Computed values

[r²SCAN] orthorhombic Fe₂V in Immm (remark: doubtful): density = 7.329 g/cm³, ⟨dNN⟩ = 2.518 angstrom, lattice parameter a = 2.941 angstrom, unit-cell edge length b = 2.943 angstrom, unit-cell edge length c = 8.516 angstrom, mean distance between the iron site and the 12 closest atoms = 2.642 angstrom